DFT results

Calculations on CuCrO2 (C2/m) with DFT-PBE yield a mean distance from the Cu site to its 2 nearest neighbours of 1.864 Å.
With rVV10, we obtain for monoclinic Cu1 O2 Sn1 (Cm) a mean distance from the Cu site to its 2 nearest neighbours of 1.906 Å.